When Ba8Bi4O3 (I4/mmm) is calculated with r2SCAN+rVV10, the hyperbolic spectral bandwidth Δ(ħω) is 0.12 eV and the average interband contribution to Im(ε) in the 800–2500 nm range is 4.9.